DFT results

With HSE, we obtain for Rb2NaRhF6 (space group Fm-3m, no. 225) a calculated E_g (direct) of 4.522 eV.

Calculations on Sc2CuAl (space group P4/mmm, no. 123) with LAK (remark: doubtful: it includes the strain energy of another functional's geometry) yield an E_form of -0.4 eV per atom.

Calculations on Na3Hg2In3Te8 (space group P-4, no. 81) with HSE yield a mean atomic volume of 38 Å^3/atom.

Calculations on YZr2Rh3 (space group P4/mmm, no. 123) with PET-OMAD-S (machine-learned potential) (remark: without LO-TO splitting) yield a highest-frequency Γ mode without LO–TO splitting of 209 cm^-1.